Simulation summary

ReRb3Br2F6 (space group C2/m) / r2SCAN shifted to the HSE06 gap / computed absorption onset relative to the band gap: 2.11 eV / direct optical absorption onset E_onset at 10 μm⁻¹: 5.76 eV / linear absorption coefficient (direct transitions, 589 nm): 0.025 per μm / ideal PCE at 0.5 μm absorber thickness (direct transitions only): 2.5 %
AlFeCrTi (space group F-43m) / r2SCAN / bulk modulus K: 143 GPa
RuZr4N2 (space group Cmcm) / r2SCAN / E_f: -1.3 eV/atom
VTl2Br5Cl (space group I4mm) / r2SCAN+U+rVV10 / mean atomic volume: 29 Å³ per atom
ScZr2InN (space group P4/mmm) / r2SCAN / C11: 190 GPa / C12: 156 GPa / C13: 78.8 GPa / C33: 221 GPa / C44: 81.3 GPa / C66: 10.0 GPa
Sr2RuTaO6 (space group Fm-3m) / r2SCAN / E_f: -2.7 eV/atom
Zn5CuPd6 (space group Cmmm) / r2SCAN / Vzz(Cu): -1.08 ×10²¹ V/m² / copper electric field gradient (EFG) asymmetry parameter: 0.16 / absolute value of eQV_zz/h at the copper nucleus: 5.72 MHz / position of the highest-frequency peak in the copper NQR spectrum: 2.87 MHz
GaAgCuMg3Y3 (space group P-6) / r2SCAN / small-sphere absorption in water over the 400–700 nm range: 24 μm²/μm³ / small-sphere absorption in water over the 700–1350 nm range: 5.4 μm²/μm³
Na2NiZrP4O14 (space group P1) / r2SCAN+U shifted to the HSE06 gap / direct optical absorption onset E_onset at 1 μm⁻¹: 5.70 eV / computed absorption onset relative to the band gap: 0.10 eV / direct optical absorption onset E_onset at 10 μm⁻¹: 6.16 eV / linear absorption coefficient (direct transitions, 589 nm): 0.00 per μm / ideal PCE at 0.5 μm absorber thickness (direct transitions only): 0.0 %
MnLiRbI4 (space group I-4) / r2SCAN+U+rVV10 / occupation n_4p per Rb atom: 6.0 / mean energy of the filled rubidium 4p states measured from the valence band edge: -9.91 eV / occupation n_3d per Mn atom: 5.3 / mean energy of the filled manganese 3d states measured from the valence band edge: -3.78 eV / occupation n_5p per I atom: 5.6 / mean energy of the filled iodine 5p states measured from the valence band edge: -1.34 eV
Pd2LaSi (space group Pnma) / r2SCAN / average interband contribution to Im(ε) in the 800–2500 nm range: 29
RhCa3Si3 (space group Cmcm) / r2SCAN / L* (CIELAB colour): 76 / color coordinate a*: -5 / CIELAB b*: 7 / chroma (C*ab): 8